Simulation summary

GaAlAsSb (space group P3m1) / DFT-PBE / elastic Debye temperature: 298.5 K
Zn2AsH (space group P4/mmm) / DFT-PBEsol / elastic Debye temperature: 290.9 K
Cu2CoSnTe4 (space group C2) / PET-OMat-S (machine-learned potential) / elastic Debye temperature: 179.3 K
ordered InP0.2As0.8 (space group Cm) / PET-OMat-S+D3(BJ) (machine-learned potential) / elastic Debye temperature: 242.2 K